Simulation summary

Si(111), with one H on each top Si atom, F atom (bonded to Ta; F-Ta 1.88 Å; one of 4 alike) of intact adsorbed TaF5, coverage 0.87 per nm² / r2SCAN+rVV10 / perpendicular height above the outermost heavy atom of the adsorbate-free substrate: 3.1 Å
pristine (010) facet of Pnma NiSi (smallest lattice constant b), O atom (bonded to C; one of 2 alike) of intact adsorbed CoCp(CO)2, at a coverage of 0.89/nm² / r2SCAN+rVV10 (remark: the thin slab distorts; the surface is metastable, as it has a lower form; partly dissociated, with a bond stretched by over 18%) / perpendicular height above the outermost heavy atom of the adsorbate-free substrate: 3.0 Å